{"compound": "(112̄0)-oriented trigonal GaAlNAs surface", "space_group": "P3m1, No. 156", "system": "5.3 Å film", "method": "PBEsol", "ionization energy [eV]": 5.03}
{"compound": "orthorhombic VNbO₄", "space_group": "Imm2, No. 44", "method": "optB88-vdW", "largest atomic spin magnetic moment [Bohr magnetons]": 1.612}
{"compound": "trigonal HfNb₃Al₂C₂", "space_group": "P3m1, No. 156", "system": "Ga substituting for Al (next to 6 Al, 3 Hf and 3 Nb), 25% Ga", "method": "PBE", "D(E) averaged from about 0.4 eV below to about 0.4 eV above EF [states/eV per atom]": 0.360}
{"compound": "trigonal Hg₃SSeTe", "space_group": "P3m1, No. 156", "method": "PBE", "volume [Å^3/atom]": 31.5}
{"compound": "corundum-type In2O3", "space_group": "R-3c", "system": "(0001) surface, 9.8 Å film", "method": "PBE0@PBE", "calculated band gap Eg [eV]": 3.39, "expt.": "bulk In2O3 (corundum (α), R-3c): optical gap 3.7 eV"}
{"compound": "Al5PAs4", "space_group": "Imm2", "method": "RPBE", "remark": "doubtful", "conduction-band effective mass [m_e]": 0.34}
{"compound": "GaAlN₂", "system": "(110)-cut slab, about 10 Å thick ({100} on the underlying cubic axes), with Y for the outermost Al", "method": "HSE06@PBE", "calculated band gap Eg [eV]": 1.65}
{"compound": "orthorhombic W₂S₃Te", "space_group": "Pmn2₁, No. 31", "method": "PBE+D3(BJ)", "volume [Å^3/atom]": 19.2}
{"compound": "monoclinic MgZnCl₄", "space_group": "C2/m, No. 12", "system": "atomically thin sheet, 2 layers", "method": "PBE+D3(BJ)", "ionization energy [eV]": 7.85}
{"compound": "monoclinic BiSb₃Se₃Te₃", "space_group": "Cm, No. 8", "system": "neutral Bi antisite on the Sb site (site 2 of 3), 30-atom cell, from the pure elements", "method": "LDA", "remark": "doubtful: it includes the strain energy of another functional's geometry", "defect formation energy [eV]": -0.36}
{"compound": "chalcopyrite ZnSnSb₂", "method": "PET-OMat-S (machine-learned potential)", "volume [Å^3/atom]": 32.8}
{"compound": "hexagonal In₂SeS", "space_group": "P6₃mc, No. 186", "system": "atomically thin sheet, 2 layers", "method": "HSE06@PBE", "calculated band gap Eg [eV]": 1.89}